Calculated properties

1. amorphous InGaZnO4, O atom (bonded to 1 In and 2 Ga; 2.32 Å from the defect) at interstitial H (charge +1; as a hydroxyl; nearest metals Zn at 2.5 Å, Ga at 2.5 Å, In at 2.6 Å, In at 3.4 Å and In at 3.4 Å): r2SCAN (remark: not checked against measurements; a learned potential made the glass; without the cell's charged background, about 0.2 eV higher per unit of positive charge; with the core hole its sign may differ) initial-state O 1s core-level binding energy shift relative to the O average in the defect-free film 0.30 eV, O 1s binding energy shift without final-state effects, relative to the same atom in the absence of the defect 0.30 eV